First-principles data

Formula	Space group	Case	Functional	Remark	γ_surf [J/m²]
Rb2VCl3F	#71	(100) surface plane, 8.4 Å thick	r²SCAN+D3(BJ)-ATM	not the ground state	0.41
MgZrSb	#139	(001) surface plane, 22.1 Å thick	rev-vdW-DF2	doubtful: it includes the strain energy of another functional's geometry	0.69
Sc3Pd7	C2/m	(100) surface, 7.0 Å film	HSE12s	doubtful: it includes the strain energy of another functional's geometry	1.48
TaRuSi	#11	(010) surface plane, 7.4 Å thick	r²SCAN+SOC	doubtful: it includes the strain energy of another functional's geometry	2.90
Hf4C2SbAs	P-6m2	(11-20) surface, 5.1 Å film	PET-MAD-S 1.6 (machine-learned potential)	-	2.24
Zr4WZn3	P4/mmm	(110) surface, 7.1 Å film	DFT (r2SCAN)	-	1.91
La5SnTe4	#87	(110) surface plane, 14.4 Å thick	hybrid DFT (HSE06)	doubtful: it includes the strain energy of another functional's geometry	0.57
Ti2VGe2	#127	(101) surface plane, 10.8 Å thick	DFT (r2SCAN)	-	2.21
Sr2Rh	#225	(111) surface plane, 8.3 Å thick	DFT (r2SCAN)	-	0.47
Pd6Ge2Sb	#189	(10-10) surface plane, 12.3 Å thick	optB88-vdW	doubtful: it includes the strain energy of another functional's geometry	1.42
Ti3W4	#166	(0001) surface plane, 12.7 Å thick	PET-OMAD-S (machine-learned potential)	-	3.29
SrTcO3	#12	(100) surface plane, 12.2 Å thick	MACE-MPA-0 (machine-learned potential)	-	0.58
Zr2NiP2	#194	(11-20) surface plane, 5.6 Å thick	DFT (r2SCAN)	-	2.07
Zr4NbGa3	I4/mcm	(101) surface, 7.0 Å film	PET-OMat-S (machine-learned potential)	-	1.67
Cu2SiSe3	#44	(100) surface plane, 11.7 Å thick	PET-MAD-S 1.6 (machine-learned potential)	-	0.23
ordered Mg2.5Zn0.5Ag2	#123	(101) surface plane, 9.8 Å thick	PET-OMat-S (machine-learned potential)	-	0.94